Simulation summary

We ran BEEF-vdW on rev-vdW-DF2 geometries on an ordered monolayer of the thiol C18H38S (R-SH → RS* + ½ H2, R = octadecyl) on clean Cu(100) (3.94 molecules/nm², 1 per cell) (remark: this kind of calculation missed its lab check; without the metal adatoms that real thiolates bind; such changes were mostly too negative) and found that its coating-induced work function change is -1.37 eV.